Simulation summary

Within WC, Br5 K2 Na3 [No. 12] (remark: doubtful: it includes the strain energy of another functional's geometry) is found to have an E$_f$ of -1.85 eV/atom.
Within DFT (PBEsol), As1 In4 N1 P2 [No. 5] is found to have an E$_f$ of -0.07 eV/atom.
Within PET-MAD-S 1.6 (machine-learned potential), Lu1 Zn2 [No. 191] is found to have an E$_f$ of -0.39 eV/atom.
Cu2P2O7 [P21/c] was studied in DFT (PBEsol), where its E$_f$ equals -1.65 eV/atom.